Calculated properties

Q: What does RPBE//rev-vdW-DF2 give for H2O adsorbed on Ir(111) precovered with 2.5 Me-amd per nm² (1.61 nm² cell, Me-amd: N,N'-dimethylacetamidinate) (remark: the same calculation in rev-vdW-DF2 missed its lab check on clean surfaces)?
A: The adsorbate binding energy (negative = attractive) is -0.38 eV.

Task: estimate the optB88-vdW//rev-vdW-DF2 result for Ru(Me-amd)2(CO)2 adsorbed on Ru(10-15) precovered with 5.9 O per nm² (1.69 nm² cell, Me-amd: N,N'-dimethylacetamidinate) (remark: the same calculation in rev-vdW-DF2 missed its lab check on clean surfaces; the layer rearranges into a higher form than its reference, and a lower one may exist; the search may have missed a lower arrangement of the layer).
Answer: adsorbate binding energy (negative = attractive) -3.94 eV